Calculated properties

formula, space group, method, lowest Γ-point phonon frequency excluding acoustic modes (imaginary reported as negative) [cm^-1]
Sn2ZrTiO6, "I4mm, No. 107", SevenNet-0 (machine-learned potential), -56.12
V3Mn3Si2, "Pm, No. 6", MACE-MPA-0 (machine-learned potential), 152.1